DFT results

When the complex formed by a Fe interstitial and an Al substitutional (Feᵢ–Al_Si) in diamond cubic elemental silicon (charge +1, spin 2, about Cs symmetry, nucleus: Si with 4 Si at 2.36 to 2.41 Å and 1 Fe at 2.73 Å, 2.73 Å from the atom with the most spin) is calculated with r2SCAN on HSE06 geometries, the Voronoi spin population of the atom is 0.034 electrons.